We ran PET-OMAD-S (machine-learned potential) on a neutral Sr interstitial in Sr3Rh2Zn [R-3c] (24-atom cell, from the pure elements) and found that its formation energy E_f is 1.2 eV. When a (010)-oriented surface of monoclinic MgHg2SeTe2 [Cm] (film thickness 9.0 Å) is calculated with PBEsol+D3, the E_vac − E_VBM is 5.4 eV. When a Cs-on-Ba substitution in tetragonal barium tungsten oxide (substitution level 1/4) is calculated with HSE06, the substitutional energy is 6.6 eV. We ran PBEsol on a (0001)-oriented surface of rhombohedral Y2Pd6B [R-3m] (film thickness 13.9 Å) and found that its surface formation energy is 1.4 J/m^2. When Re substituting for Nb in cubic perovskite BaNbO3 [Pm-3m] (1 in 8) is calculated with MACE-MPA-0 (machine-learned potential), the substitutional energy is 3.6 eV. We ran PBEsol on a Ni-on-Pt substitution (site 3 of 5) in orthorhombic CoPt5 [Amm2] (substitution level 1/30) and found that its lattice parameter a is 4.522 Å, its cell parameter along the b axis is 2.712 Å, its c lattice constant is 14.09 Å, its mean dopant-site bond length (CN = 12) is 2.680 Å and its volumetric strain based on volume per atom is -0.888 %. When monoclinic TlHClBr [Cm] is calculated with r²SCAN+SOC, the calculated maximum gap around the Fermi energy is 3.552 eV and the calculated E_LUMO − E_HOMO is 3.552 eV. We ran HISS on a (110)-oriented surface of tetragonal Pd2GeSi [P4mm] (film thickness 9.6 Å) (remark: doubtful: it includes the strain energy of another functional's geometry) and found that its surface formation energy is 0.7 J/m^2. We ran r2SCAN on neutral W on the Mo site (site 1 of 4) in tetragonal W3Mo5 [P4mm] (32-atom supercell) and found that its average outward relaxation of the first-neighbor shell around the defect is 0.002 Å and its maximum host-atom displacement is 0.003 Å. We ran PBEsol on a (110)-oriented surface of tetragonal HfZrSi2 [P4/mmm] (film thickness 13.3 Å) and found that its surface formation energy is 1.2 J/m^2. When a (001)-oriented surface of orthorhombic WPt2 [Cmcm] (film thickness 11.3 Å) is calculated with PBEsol, the density of states within about 0.2 eV of the Fermi energy is 0.525 states/eV per atom. When the (11-20) surface of NaBC [P63/mmc] (4.2 Å film) is calculated with HISS, the electron affinity is 2.0 eV. When a Cd-on-In substitution in rhombohedral InGaP2 [R-3m] (substitution level 1/8) is calculated with PBEsol, the substitutional energy is 0.4 eV. We ran PET-MAD-S 1.6 (machine-learned potential) on rhombohedral Pt2Ag3 [R-3m] and found that its ΔH_f is 0.0 eV/atom. We ran LDA on a (010)-oriented surface of monoclinic ZrNbNiP [P21/m] (film thickness 8.9 Å) and found that its density of states within about 0.2 eV of the Fermi energy is 1.011 states/eV per atom. When a (11-20)-oriented surface of trigonal Cd2Hg2SSe3 [P3m1] (film thickness 10.7 Å) is calculated with HSE06, the calculated minimum direct band gap is 1.740 eV. When a (110)-oriented surface of orthorhombic Sc2HfPd3Ge3 [Amm2] (film thickness 3.7 Å) is calculated with r2SCAN, the calculated band gap E_g is 0.0 eV. When a (001) film of NiHfAs2 (about 13 Å thick (on the ordered crystal's own axes), with P for the outermost As) is calculated with HSE06, the calculated band gap E_g is 0.0 eV. When Au substituting for Ag in AgCu2SbSe4 [I-42m] (1 in 4) is calculated with HSE06, the density of states within about 0.4 eV of the Fermi energy is 0.039 states/eV per atom. We ran HSE06 on tetragonal Cs8Tl4Rh4BrCl23 [P4mm] and found that its calculated maximum gap around the Fermi energy is 2.873 eV and its calculated E_LUMO − E_HOMO is 2.873 eV. When Ta7Mo [I4/mmm] is calculated with r2SCAN, the mean atomic volume is 18 Å³ per atom. We ran BLYP on a (10-10)-oriented surface of rhombohedral K5CuSb2 [R-3m] (film thickness 8.5 Å) and found that its electron work function is 1.2 eV. When a Ba-on-K substitution in monoclinic K2SrCd2O4 [C2/m] (substitution level 1/6) is calculated with LDA (remark: doubtful: it includes the strain energy of another functional's geometry), the substitutional energy is -1.8 eV. When a (010)-oriented surface of orthorhombic Ga2MnWO8 [Cmmm] (film thickness 10.0 Å) is calculated with r²SCAN+rVV10, the E_vac − E_VBM is 7.3 eV. When cubic K2HfNbO6 [Fm-3m] is calculated with r2SCAN, the lattice parameter a is 8.145 Å. We ran WC on Li2SrPH [Cmcm] and found that its mean atomic volume is 16 Å³ per atom. When a neutral Si-on-Mg antisite in MgNiSi [P4/nmm] (48-atom cell) is calculated with PBEsol, the density of states within about 0.4 eV of the Fermi energy is 0.493 states/eV per atom. We ran optB88-vdW on a Be-on-Pt substitution in cooperite (platinous sulfide) (substitution level 1/16) (remark: doubtful: it includes the strain energy of another functional's geometry) and found that its substitutional energy is -0.4 eV. We ran HSE06 on a neutral Sc monovacancy in tetragonal ScTiCu4In2 [P4/mmm] (32-atom host supercell, chemical potentials taken from the elemental phases) (remark: doubtful: it includes the strain energy of another functional's geometry) and found that its formation energy E_f is 2.4 eV. When neutral Mn on the La site in tetragonal LaMnGe [P4/nmm] (24-atom supercell) is calculated with PBEsol, the average outward relaxation of the first-neighbor shell around the defect is -0.083 Å and the maximum host-atom displacement is 0.282 Å. When Hf substituting for Ti in Ti2InGa [P4/mmm] (1 in 16) is calculated with PBEsol, the density of states within about 0.4 eV of the Fermi energy is 0.741 states/eV per atom. We ran HSE12s on a (10-10)-oriented surface of hexagonal Au5Al [P-62m] (film thickness 12.9 Å) (remark: doubtful: it includes the strain energy of another functional's geometry) and found that its surface formation energy is 1.0 J/m^2.